Calculated properties

compound	space group	functional	total magnetic moment per atom [Bohr magnetons per atom]
tetragonal K<sub>2</sub>NiCl<sub>5</sub>	I4mm, #107	DFT-r2SCAN	0.12